Calculated properties

germanium(IV) sulfide (GeS2) (I-42d) by r2SCAN+rVV10 => formation energy from the elements -0.36 eV per atom; vs experimental value: GeS2 (phase not stated): formation enthalpy = -125.4 kJ/mol (298 K)